Calculated properties

SnO2 (Pbcn)
functional: evGW0 from r2SCAN
least direct gap by evGW0: 3.69 eV
experiment: SnO2 (P42/mnm): band gap 3.6 eV (n-type)

Ca8W7TeO32 (No. 81)
functional: r2SCAN
density: 5.98 g/cm³
energy above competing phases: 7 meV/atom
cohesive energy: 6.21 eV/atom

Mn9Pd10Ge8 (No. 8)
functional: r2SCAN
theoretical band gap: 0.00 eV

PaPdGa4Ge (No. 123)
functional: r2SCAN
density: 8.87 g/cm³
energy above competing phases: 1 meV/atom
cohesive energy: 4.14 eV/atom
states at Fermi level: 0.44 per eV per atom